Computed values

* SiGe (space group Amm2, No. 38), substitutional Al on the Si site (next to 4 Ge), under -1.2% of biaxial strain in the (100) plane ({110} on the underlying cubic axes), 12.5% Al: LDA computed HOMO-LUMO gap 0.000 eV
* KRbAu$_2$ (space group Fm$\bar{3}$m, No. 225), substitutional Ba on the Rb site, 12.5% Ba: PBE+D3 computed HOMO-LUMO gap 0.000 eV
* Zn$_3$HgS$_2$Te$_2$ (space group P3m1, No. 156): PBEsol computed HOMO-LUMO gap 0.000 eV
* K$_2$BiNbO$_6$ (space group Fm$\bar{3}$m, No. 225), substitutional W on the Bi site, 1 in 4: PBE computed HOMO-LUMO gap 0.000 eV
* Cd$_2$HgS$_2$Te (space group P3m1, No. 156), substitutional Cl on the S site (next to 3 Cd and 1 Hg), 1 in 8: LAK computed HOMO-LUMO gap 0.000 eV
* wurtzite ZnO (space group P63mc), Ga substituting for Zn, 25% Ga: PBEsol+D3 computed HOMO-LUMO gap 0.000 eV
* TiCoSb (titanium cobalt antimonide) (space group R3m, No. 160), substitutional Fe on the Co site, under -2% of biaxial strain in the (111) plane (on the ordered crystal's own axes), 25% Fe: LAK computed HOMO-LUMO gap 0.000 eV
* chalcopyrite magnesium silicon arsenide (space group I$\bar{4}$2d, No. 122), neutral Si-on-As antisite defect, 32-atom cell: PBE0@PBE computed HOMO-LUMO gap 1.218 eV, net spin magnetic moment per cell 1 μ_B, largest on-site spin moment 0.175 μ_B
* Sn$_3$SSe$_5$, substitutional Sb on the Se site (site 3 of 5) in a sheet, 1 in 15: HSE06 computed HOMO-LUMO gap 0.088 eV, largest on-site spin moment 0.203 μ_B
* Cd$_3$Hg$_3$S$_2$Se$_4$ (space group P3m1, No. 156): r2SCAN computed HOMO-LUMO gap 0.015 eV
* w-indium(III) nitride: r2SCAN+rVV10 computed HOMO-LUMO gap 0.065 eV
* MgGeN2 (space group P3m1), Sn substituting for Ge, 1 in 9: PBEsol computed HOMO-LUMO gap 0.104 eV
* Ga$_3$AsSb$_2$ (space group Cm, No. 8): PBEsol computed HOMO-LUMO gap 0.000 eV
* Ga$_4$Al$_2$N$_3$P$_3$ (space group P3m1, No. 156), neutral Ga-on-P antisite defect (site 2 of 3), 36-atom cell: revPBE computed HOMO-LUMO gap 0.000 eV
* rock-salt SnTe (space group Fm-3m): revPBE (remark: doubtful: the k-points may have missed a band edge, or a crossing of bands) computed HOMO-LUMO gap 0.022 eV
* Ga2NP (space group P3m1): r2SCAN computed HOMO-LUMO gap 0.000 eV